Calculated properties

| compound | case | theory | remark | result |
|---|---|---|---|---|
| the gas-phase reaction AlCl2(StBu) → AlCl2(SH) + Me2C=CH2 | - | r²SCAN-D4//PBE0-D3(BJ) | not checked against measurements | ΔH‡_298K for a single step 174.7 kJ/mol |
| an intermediate of the gas-phase reaction HCl + Si(NH2)4 → NH3 + SiCl(NH2)3 | singlet, whose only reacting bonds are the old Si-N and the new H-N; second reactant: a molecular model of an amino group; surface modeled: silicon nitride | PW6B95-D3(BJ)//ωB97X-D3(BJ) | not checked against measurements | ΔH_298 with respect to the isolated reactants -34.8 kJ/mol |